First-principles data

We ran transition-state theory on optB88-vdW//r2SCAN+rVV10 on iodoethane adsorbed on methylated amorphous SiO<sub>2</sub> with 2.8 Si-CH<sub>3</sub>/nm² and 1.4 OH/nm² (model of SiOCH) (surface cell area 1.45 nm²) (remark: not checked against measurements; one patch of a glass that a learned potential made; the slab may have a lower form) and found that its Arrhenius activation energy for molecular desorption (250 °C) is 0.61 eV, its log10(k<sub>des</sub>/s⁻¹) for molecular desorption at 150 °C is 9.2, its log10(k<sub>des</sub>/s⁻¹) for molecular desorption at 250 °C is 10.6, its log10(k<sub>des</sub>/s⁻¹) for molecular desorption at 350 °C is 11.5 and its log10(k<sub>des</sub>/s⁻¹) for molecular desorption at 450 °C is 12.2.